Simulation summary

formula; symmetry; case; theory; remark; result
monoclinic HfO2; P21/c; Ca on Hf's site next to interstitial Li, charge 0, spin 1/2, about C1 symmetry, nucleus: Hf with 7 O at 2.05 to 2.24 Å, 2.12 Å from the atom with the most spin; HSE06; "this charge is never the stable one; the isotropic part lacks core polarization"; "¹⁷⁷Hf isotropic hyperfine parameter a_iso -15.3 MHz; ¹⁷⁷Hf anisotropic hyperfine parameter b (A∥ = a + 2b) -0.58 MHz"
low-density amorphous InGaZnO₄ (4.75 g/cm³); -; "O atom (bonded to 1 Ga and 2 Zn; 3.59 Å from the defect) at an O vacancy (charge 0; the missing O was bonded to 2 In and 1 Ga; nearest metals In at 1.5 Å, Ga at 1.7 Å, Zn at 2.5 Å, In at 2.7 Å and Ga at 3.0 Å)"; LAK on r²SCAN geometries; "such values missed their lab check; a learned potential made the glass; includes a lasting rearrangement of the glass; the sign means little, as η is near 1"; ¹⁷O quadrupolar coupling constant C_Q 4.33 MHz
amorphous SiO₂ slab bearing 4.1 OH per square nanometer of surface; -; "band of the Si-O stretch of OH bonded to Si (mixed with the motion of the slab's own bonds; the lower in wavenumber of 2 such; 3 modes per cell), 1.5 nm² cell"; r²SCAN+rVV10; "such values missed their lab check in r2SCAN+rVV10; one small patch, and a learned potential made the glass"; "harmonic vibrational frequency of the band's lowest mode 926 cm-1; harmonic vibrational frequency of the band's highest mode 962 cm-1; harmonic vibrational frequency for an electric field normal to the surface 949 cm-1; ω_harm (E ∥ surface) 929 cm-1"
pristine (11̄02) facet of α-Al₂O₃; -; "etch step *OH + *OH → *O + H2O(g) (H2O forming from OH and a neighbouring OH; once the site has reacted with 2 HBr), 1.22 nm² cell"; rev-vdW-DF2//r²SCAN+rVV10; "not checked against measurements; a higher saddle may lie on the way; includes a rearrangement after desorption; the initial surface may have a lower form"; overall activation energy (maximum energy rise from any state to any later state, desorption included) 2.78 eV
Al; Fm3̄m; interstitial iodine atom, most stable site, I takes a site of Al and pushes that atom out, I next to 13 Al, host Al displaced off the lattice sites, I taken from I2 gas; RPBE on rescaled r²SCAN geometries; "not checked against measurements; the small cell strains the interstitial, raising its energy"; "solution energy E_sol excluding zero-point energy 5.83 eV; E_sol incl. r2SCAN ZPE 5.84 eV"
diamond cubic Si; -; tin-gold pair (Sn_Si–Au_Si), charge +1, spin 1, about C3v symmetry, nucleus: Sn with 3 Si at 2.54 Å and 1 Au at 2.70 Å, part of the defect, 2.7 Å from the atom with the most spin; PBEsol on HSE06 geometries; the ground state is unsure; net unpaired spin inside the atomic Voronoi polyhedron 0.024 electrons
ordered In₀.₂₅Al₀.₇₅As; P4̄3m; interstitial platinum atom, an ordered alloy; HSE06; "a lower state may be missing; spin-orbit coupling matters here, and is left out; less sure for a partly filled d or f shell; a charge may not be stable; this method missed its lab check"; "(0/1-) acceptor level above the valence band 2.11 eV; (0/1-) acceptor level below the conduction band 0.04 eV"
Cu; Fm3̄m; (100) cleavage through a layer of substitutional Be on Cu sites, 3.92 Be per nm² or 1 per 4 primitive cells of the plane, neutral cell, cut between atomic planes 1.79 Å apart; r2SCAN; -; "rigid decohesion energy at an opening of 0.25 Å 0.248 J m⁻²; rigid decohesion energy at an opening of 0.45 Å 0.664 J m⁻²; rigid decohesion energy at an opening of 0.59 Å 0.994 J m⁻²; rigid decohesion energy at an opening of 0.65 Å 1.138 J m⁻²; rigid decohesion energy at an opening of 0.9 Å 1.709 J m⁻²; rigid decohesion energy at an opening of 1.4 Å 2.573 J m⁻²"
reaction Mo(C₆H₆)₂* → Mo(cyclo[CCHCHCHCHCH])(C₆H₆)* + H* on the (321) surface of Mo precovered with 6.6 CO per square nanometre; -; 1.67 nm² cell; r²SCAN+rVV10//rev-vdW-DF2; "the same calculation in rev-vdW-DF2 missed its lab check on clean surfaces' barriers; a bond is so stretched that an adsorbate may be little more than its pieces"; E_a from the adsorbed reactant 0.82 eV
amorphous ternary oxide containing indium and zinc in a mole ratio of 1 to 2; -; Zn atom (bonded to 4 O at 1.90 to 2.06 Å) (the higher in coupling of 2 such), defect-free, quenched sample 5; LAK on r²SCAN geometries; "such values missed their lab check; a learned potential made the glass"; zinc-67 quadrupolar coupling C_Q 23.6 MHz
vacuum-separated Hf₀.₅Zr₀.₅O₂ (211) slab containing 5 cation planes and constructed from the antipolar orthorhombic structure (space group Pbca); -; indexed on a 10.0 × 5.2 × 5.1 Å cell, Hf and Zr in alternate planes, with 8 H2O taken up on each face per 90 Å² cell; LDA on r²SCAN+rVV10 geometries; "not checked against measurements; some molecules are loosely bound and turn easily; sensitive to the arrangement of H"; absolute difference in E_vac between the top and bottom surfaces 0.42 eV
amorphous ternary oxide containing indium and gallium in a mole ratio of 2 to 1; -; O atom (bonded to 3 In and 1 Ga at 1.94 to 2.32 Å), defect-free, quenched sample 6; LAK on r²SCAN geometries; "such values missed their lab check; a learned potential made the glass"; ¹⁷O quadrupolar coupling constant C_Q -2.54 MHz
protolytic elimination of HBr from Ta(OH)₃Br₂ + H₂O to form Ta(OH)₄Br in the gas phase; -; -; r²SCAN-D4//ωB97X-D3(BJ); the same calculation in ωB97M-V missed its lab check on activation energies; enthalpy of the singlet transition state for step 2 of 2 relative to the separated reactants at 298 K -31.7 kJ mol⁻¹
Sn–O bond cleavage by H₃PO₄ in the tin silicate cluster model SnF₃-OSi(OH)₃ in aqueous solution; -; 3 further explicit waters, etchant at 1 mol/L, a path on which the metal first binds the new group; ωB97M-V/C-PCM//B3LYP-D4; "this method missed its lab check; includes the metal's uptake of water; the metal may hold too few waters; forms with a further bridge, which can be much lower, were left out"; "Gibbs free energy of association of the separated reactants into the reactant complex at 25 °C -136.6 kJ mol⁻¹; ΔG_TS1 relative to the sum of the isolated reactants (Sn–O bond making, T = 25 °C) -88.8 kJ mol⁻¹; free-energy difference at 25 °C (first intermediate, with the bond intact and a non-water entering group attached to the metal, minus separated reactants) -145.6 kJ mol⁻¹; G(INT2) − G(separated reactants) at 25 °C (bond intact, new non-aqua ligand on the metal) -121.7 kJ mol⁻¹; Gibbs free energy of TS3 (Sn-O bond cleavage) relative to the separated reactants at 25 °C -86.3 kJ mol⁻¹; Gibbs energy ΔG of the post-reactive complex relative to the reactants at infinite separation (25 °C) -125.4 kJ mol⁻¹"
Ru(0001), with a quarter layer of O in hcp hollows (2×2); -; band of the torsion of CH3 bonded to N (3 modes per cell) at the reacting site after the step Hf(NMe2)4 → Hf(NMe2)3* + NMe2*, 1.0 nm² cell; PBEsol; "such values missed their lab check in r2SCAN+rVV10; the product may have lower forms"; mean harmonic wavenumber weighted by IR intensity 317 cm-1
amorphous ternary oxide containing gallium and zinc in a mole ratio of 2 to 1; -; "O atom (neighbours Ga at 1.83 Å (which has 4 O), Zn at 1.89 Å (4 O), Zn at 1.90 Å (4 O); 2.83 Å from the defect) at an O vacancy holding one H (charge +1; as H on metal; the missing O was bonded to 2 Ga and 1 Zn; nearest metals Ga at 1.7 Å, Zn at 3.0 Å, Ga at 3.0 Å, Ga at 3.2 Å and Ga at 3.5 Å)"; r2SCAN; "such values missed their lab check; a learned potential made the glass; includes a lasting rearrangement of the glass"; "¹⁷O quadrupolar coupling constant C_Q 3.45 MHz; EFG tensor asymmetry 0.85"